formula  symmetry  case  experiment  theory  calculated band gap [eV]
LiCl  -  (110) film, about 12 Å thick  -  PBEsol+D3(BJ)  3.70
(101̄1) Co6 Ge6 Sc1 surface  P6/mmm  d_slab = 11.3 Å  -  HSE06 hybrid DFT  0.00
Ba1 S1 Se1  Cc  -  -  DFT-LDA  0.86
Li2 S3 Si1  Imm2  -  -  DD-RSH-CAM  3.38
MgY2Ga2  P4/mbm  (100) surface, 11.0 Å film  -  HSE06 hybrid DFT  0.00
Se2 Te1  C2  atomically thin sheet, 1 ML  -  HSE06+D3  2.59
(100) Cu3 Ni8 surface  C2/m  d_slab = 7.5 Å  -  r2SCAN meta-GGA  0.00
ordered Cd₀.₂Zn₀.₈S₀.₂Se₀.₈  I4̄m2  -  -  HSE12  2.48
(010) Al2 As2 In1 N1 surface  Cm  d_slab = 3.7 Å  -  HSE06 hybrid DFT  2.46
GaAl4PAs4  Cm  (010) surface, 6.0 Å film  -  HISS  1.16
(001) Al1 Pt1 Sc1 surface  Pnma  d_slab = 11.3 Å  -  HSE12s+SOC  0.00
Ni4 Pd1  C2/m  -  -  GGA-PBEsol  0.00
rutile MgF2  P42/mnm  -  band gap = 12.2 eV  HSE06 hybrid DFT  9.39
N3 P1 Sc4  Pm3̄m  -  -  WC  0.00
Zr3PdPtNiAl3  P-6  -  -  r2SCAN meta-GGA  0.00
SnSeO5  C2/c  -  -  r2SCAN0  4.75